Calculated properties

crystal & space group & system & functional & remark & result \\
\hline
rutile O₂Ti & - & substitutional Ta impurity at the Ti site, charge 0, spin 1/2, about C2v symmetry, nucleus: Ti with 6 O at 1.93 to 2.00 Å, 3.56 Å from the atom with the most spin, mean of 2 alike & r2SCAN on HSE06 geometries & hardly checked against measurements for such a metal; the defect's images may have set the spin's place; much of the isotropic part may be the PAW potential's error; the orbital term is left out, and may be large; in a test radical the isotropic part was over 25% off the all-electron value & isotropic ⁴⁷Ti hyperfine coupling a -1.75 MHz \\
HfSiO4 & I41/amd & Ti on Hf's site, charge +1, spin 1/2, about C1 symmetry, nucleus: Ti with 7 O at 1.93 to 2.23 Å, part of the defect, 2.82 Å from the atom with the most spin & PBEsol on HSE06 geometries & transition-metal guests' couplings missed their lab check & isotropic ⁴⁷Ti hyperfine coupling a 0.38 MHz; axial ⁴⁷Ti hyperfine coupling b (A∥ = a + 2b) -0.09 MHz \\
tetragonal O₃SrTi & I4/mcm, tetragonal & substitutional Os impurity at the Ti site, charge 0, spin 1, about C1 symmetry, nucleus: Ti with 6 O at 1.89 to 2.02 Å, 3.94 Å from the atom with the most spin & DFT-HSE06 & hardly checked against measurements for such a metal; some of the distortion may be the host's own & isotropic ⁴⁷Ti hyperfine coupling a 1.06 MHz; axial ⁴⁷Ti hyperfine coupling b (A∥ = a + 2b) -0.07 MHz \\